Calculated properties

Crystal, Space group, Case, Functional, Ionization potential [eV]
CsRbTlSb(010) surface, Imm2, 12.4 Å thin film, GGA-PBEsol, 2.0
scandium(III) sulfide(010) surface, Fddd, 7.7 Å thin film, GGA-PBEsol, 5.5